Calculated properties

According to GGA-PBEsol, LaPtInGa2 intermetallic (#129) has a density of states within about 0.2 eV of the Fermi level of 0.442 states/eV per atom.
According to r²SCAN, the (101) face of Rh5Cu intermetallic (#123) (d_slab = 5.2 Å) has a density of states within about 0.2 eV of the Fermi level of 1.712 states/eV per atom.
At the r2SCAN+D3(BJ) level, Ca2LaZn2Ga2 intermetallic (#166) shows a density of states within about 0.2 eV of the Fermi level of 0.442 states/eV per atom.
According to r²SCAN, Ca2AuGa intermetallic (#38) has a density of states within about 0.2 eV of the Fermi level of 0.770 states/eV per atom and a mean Fermi velocity of 4.436 10⁵ m/s.
At the SG4 level, a (0001) slab of CaY3 intermetallic (~11 Å thick ({0001} of the parent hexagonal lattice)) shows a density of states within about 0.2 eV of the Fermi level of 2.614 states/eV per atom.
According to WC, SrPt2In2 intermetallic (#12) has a density of states within about 0.2 eV of the Fermi level of 0.418 states/eV per atom.
According to GGA-PBEsol, GdNiAl intermetallic (#189) has a density of states within about 0.2 eV of the Fermi level of 0.795 states/eV per atom, a spin polarisation near the Fermi level of -0.40 %, a shear modulus (Hill average) of 37.73 GPa, a Young's modulus (Hill average) of 100.1 GPa, an elastic constant C11 of 134.7 GPa and an elastic constant C12 of 61.68 GPa.
According to GGA-PBEsol, the Nb(111) surface (#227) (d_slab = 15.4 Å) (remark: doubtful) has a density of states within about 0.2 eV of the Fermi level of 0.937 states/eV per atom.
At the r²SCAN level, Nb8Ir (Fmmm) shows a density of states within about 0.2 eV of the Fermi level of 0.842 states/eV per atom.
At the GGA-PBEsol level, LiNbO3-type ReLiO3 shows a density of states within about 0.2 eV of the Fermi level of 0.470 states/eV per atom.
According to HSE, a (100) slab of Mg3Pt7 intermetallic (t_film ≈ 14 Å, surface ∥ parent {110}_cubic) has a density of states within about 0.2 eV of the Fermi level of 0.477 states/eV per atom.
According to r²SCAN, the (100) face of TiTa intermetallic (#65) (d_slab = 6.9 Å) (remark: doubtful: the cells may differ in a second way, such as a distortion that only some of them made, so their differences needn't come from the stated change) has a density of states within about 0.2 eV of the Fermi level of 1.894 states/eV per atom.
At the r²SCAN level, the (100) face of Ir2CuO6 (iridium copper oxide) (#136) (d_slab = 4.5 Å) shows a density of states within about 0.2 eV of the Fermi level of 0.631 states/eV per atom.
According to TM, the (100) face of BaAgCuSb2 (barium silver copper antimonide) (#129) (d_slab = 7.1 Å) has a density of states within about 0.2 eV of the Fermi level of 0.467 states/eV per atom.
According to WC, LaCu2F6 (C2/m) has a density of states within about 0.2 eV of the Fermi level of 0.336 states/eV per atom, a spin polarisation near the Fermi level of -100 % and a largest spin moment on one atom of 0.403 μB.
At the r²SCAN level, the (11-20) surface of Y2Ni2Te (P-6m2) (6.0 Å film) shows a density of states within about 0.2 eV of the Fermi level of 0.601 states/eV per atom.